Computed values

compound, space group, system, functional, longest N–neighbour distance in the first coordination sphere [angstrom], lattice strain perpendicular to the (001) planes [%]
NbTi5C2N2, C2, +1% biaxial strain in the (001) plane, r²SCAN, 2.158, -0.629
gamma-triphosphorus pentanitride, -, ε_biax = -3.6% in the (001) plane, LDA, 1.704, 1.191